Simulation summary

1. splitting of adsorbed SiHN(C(CH3)(NCH3))(CH3) into surface-bound SiH and N,N'-dimethylacetamidinate fragments on the NiSi(111) face terminated by both nickel and silicon, Me-amd: N,N'-dimethylacetamidinate: harmonic transition-state theory on rev-vdW-DF2 (remark: this method missed its lab check on barriers; the surface itself rearranges; the saddle has no imaginary mode on a rigid slab) log10 of the forward rate constant in s⁻¹ (200 °C) 11.1, log10 of the forward rate constant in s⁻¹ (300 °C) 11.6, log10 of the forward rate constant in s⁻¹ (400 °C) 12.0
2. anatase TiO2 with 4 Si for Ti in 8 formula units, one quasi-random cell, stress-free, space group P2221, the ideal anatase cell's axes a ≤ b: GGA-PBEsol (remark: not checked against measurements) lattice constant a 3.631 Å, lattice constant b 3.631 Å, lattice constant c 9.102 Å, volume per formula unit 30.00 Å³, largest deviation of a cell angle from 90° 0.1 degrees
3. unsupported (100) nanosheet comprising 6 cationic layers of orthorhombic Pca21-ZrO2, c as the polar axis, 2 O removed from each side per 26 Å² cell, 2 F added for every O removed: r2SCAN+rVV10 (remark: not checked against measurements) surface stress along the cell's 5.06 Å edge (positive if tensile) 0.42 N/m, surface stress perpendicular to the cell's 5.06 Å edge (positive if tensile) -0.45 N/m, magnitude of the shear surface stress along the cell's 5.06 Å edge 0.77 N/m
4. polar Pca2₁ phase of ZrO2 with 6.25 cat.% Tb and compensating vacancies on 1.56% of O sites, no applied stress, random alloy modelled by one Zr30Tb2O63 SQS, single-domain, axis convention: 1 the longest axis, 3 parallel to P on the fluorite-referenced branch: r²SCAN (remark: not checked against measurements) piezoelectric constant d33 -1.1 pm/V, piezoelectric constant d31 -1.6 pm/V, piezoelectric constant d32 -3.4 pm/V, piezoelectric constant d15 -1.3 pm/V, piezoelectric constant d24 11.0 pm/V, piezoelectric constant d33,f of a clamped film (along c) -2.73 pm/V